We ran r²SCAN ΔSCF on r²SCAN+rVV10 geometries on a surface Ni atom (bonded to H and 4 Si, and to Al of the adsorbate; 0.1 Å above the adsorbate-free surface's top heavy atom) beside reacted AlH3(NMe3) (split into C3H11AlN (on Ni and Si) and H (on Si)) on bare NiSi(010), in the setting Pnma, whose b is the shortest axis (coverage 0.89 per nm²) (remark: its lab check passed, but had no case like this; the thin slab distorts; the surface is metastable, as it has a lower form; other products may be lower) and found that its Ni 2p3/2 BE shift from the substrate signal is -0.17 eV, its ΔBE_initial(Ni 2p3/2) vs. substrate peak is -0.19 eV and its final-state contribution to the Ni 2p3/2 core-level shift relative to the substrate peak is 0.02 eV.